First-principles data

Within r2SCAN+rVV10, CaZn₅ (space group P6/mmm) is found to have a shear modulus of 50 GPa and a modulus of elasticity of 123 GPa.
Within r2SCAN meta-GGA, NaCl-type LaTe is found to have a surface energy of the most stable facet and termination of 0.43 J/m^2 and an electron work function for the energetically most favorable surface orientation and termination of 2.94 eV.
Within r2SCAN+rVV10, La₂(CN₂)₃ (space group C2/m) is found to have a formation enthalpy of -0.95 eV atom⁻¹. In experiments on La2(CN2)3 (phase not stated), the formation enthalpy is -229 kcal/mol (298 K).
Within r2SCAN meta-GGA, the (111) Ta₈B₁₁ surface (space group Cmcm) is found to have an E_vac − E_F of 4.33 eV.